We ran HSE06 on N_O in amorphous In-Zn oxide (In:Zn = 5:1) (site mean, EF set to the CBM, μ values = ½E(N₂) and ½E(O₂)) (remark: a learned potential made the glass; not checked against measurements, and a related check on crystals missed) and found that its formation energy in charge state +1 is 4.73 eV and its formation energy in charge state -1 is 4.50 eV.

We ran rev-vdW-DF2 on CH3O adsorbed on Al/Ni-terminated NiAl(110) (remark: this method missed its lab check) and found that its energy of formation from CH₄(g), H₂O(g) and H₂(g) is 0.21 eV.

When CH3C(N)N adsorbed on Co(0001) is calculated with r2SCAN+rVV10//rev-vdW-DF2 (remark: the same calculation in rev-vdW-DF2 missed its lab check), the energy of formation from CH₄(g), NH₃(g) and H₂(g) is 2.71 eV.

When cyclo[C(O)CCHCH₂CCHCHCH₂]* on Rh(211) is calculated with rev-vdW-DF2 (remark: this method missed its lab check), the energy of formation from H₂O(g), CH₄(g) and H₂(g) is 7.86 eV.

When N_O in amorphous In-Zn oxide (In:Zn = 1:5) (on a fourfold O site with Zn (1.98, 2.01 Å) and In (2.16, 2.23 Å) neighbors in the pristine host, Fermi energy at the conduction band edge, with respect to ½N₂ and ½O₂) is calculated with HISS (remark: a learned potential made the glass; not checked against measurements, and a related check on crystals missed; one site in one model), the formation energy in charge state +1 is 5.87 eV and the formation energy in charge state -1 is 3.79 eV.

When F interstitial in amorphous In-Ga-Zn-O (In:Ga:Zn = 2:1:3) (fluoride site in the -1 state, cation–F distances 2.02 Å (Zn), 2.14 Å (In), 2.40 Å (Zn), EF at the CB edge, vs. ½F₂) is calculated with r2SCAN (remark: a learned potential made the glass; not checked against measurements; one site in one model), the formation energy in charge state -1 is -3.37 eV.

We ran optB88-vdW//rev-vdW-DF2 on MoBr₂ on β-Mo₂N(001) with both Mo and N atoms in the terminating layer (remark: the same calculation in rev-vdW-DF2 missed its lab check) and found that its formation energy referenced to solid Mo and gas-phase HBr and H₂ is -3.06 eV.

We ran HSE06 on a peroxide-type STH defect (q = +2) in a-InGaZnO₄ (low density, 5.53 g cm⁻³) (localized within a few Å of an O site at the valence band maximum, originally coordinated by one Ga (1.84 Å) and two Zn (1.87, 1.91 Å), Fermi level at the CBM, referenced to the defect-free film) (remark: a learned potential made the glass; not checked against measurements, and a related check on crystals missed; one site in one model) and found that its formation energy in charge state +2 is 3.43 eV.

We ran r2SCAN+rVV10//rev-vdW-DF2 on TaH3Cp adsorbed on Si-terminated TaSi2(10-12) (remark: the same calculation in rev-vdW-DF2 missed its lab check; the surface itself rearranges) and found that its formation energy referenced to solid Ta and gas-phase CH₄ and H₂ is 3.56 eV.

When chlorine substituting for oxygen in amorphous In₂O₃ (site: O, original coordination: 3 In (2.04, 2.05, 2.10 Å), Fermi level: CBM, reference states: ½Cl₂ and ½O₂) is calculated with HSE06 (remark: a learned potential made the glass; not checked against measurements; one site in one model; may include the glass's own relaxation; includes a lasting rearrangement of the glass), the formation energy in charge state +1 is 1.16 eV.

When CHCC(ads) on PtSi(011) (b < a < c setting) with outermost Si layer is calculated with optB88-vdW//rev-vdW-DF2 (remark: the same calculation in rev-vdW-DF2 missed its lab check), the E_f (vs. CH₄(g), H₂(g)) is 5.42 eV.

We ran rev-vdW-DF2 on Al(Me-amd)Cl adsorbed on Al-terminated θ-CuAl2(001) (Me-amd: N,N'-dimethylacetamidinate) (remark: this method missed its lab check) and found that its ΔE_form, energy zero set by solid Al and CH₄, NH₃, HCl and H₂ gases is 0.66 eV.

We ran r2SCAN+rVV10//rev-vdW-DF2 on SiH₃SiH₂ on CH₂CHCH₂-covered, Si-terminated CoSi₂(111) (CH₂CHCH₂ coverage 6.3 nm⁻²) (simulation cell of 1.12 nm² in the surface plane) (remark: the same calculation in rev-vdW-DF2 missed its lab check on clean surfaces; the surface itself rearranges; the layer rearranges into a higher form than its reference, and a lower one may exist; the search may have missed a lower arrangement of the layer) and found that its E_f (vs. SiH₄(g), H₂(g)) is 0.81 eV.

When the Al(CH₃)₃F/Ru(0001) adsorption system is calculated with rev-vdW-DF2 (remark: this method missed its lab check; a bond is so stretched that an adsorbate may be little more than its pieces; a pose with a barely broken bond is lower; some starts fell apart, so it may be short-lived), the reaction energy to form it from solid aluminum and gaseous CH₄, HF and H₂ is -1.70 eV.

When SiH₃SiHSiH₃* on the Si-terminated RhSi(011) surface (MnP structure type, axes b < a < c) is calculated with optB88-vdW//rev-vdW-DF2 (remark: the same calculation in rev-vdW-DF2 missed its lab check; an adsorbate has partly split), the E_f (vs. SiH₄(g), H₂(g)) is -1.55 eV.

When atomic H adsorbed on Si-terminated tetragonal MoSi2(112) precovered with 9.7 H per nm² (1.24 nm² cell) is calculated with rev-vdW-DF2 (remark: this method missed its lab check on clean surfaces; the surface itself rearranges), the E_form (ref. H₂(g)) is 0.01 eV and the shift in adsorption energy vs. the clean surface (positive if weaker) is 0.53 eV.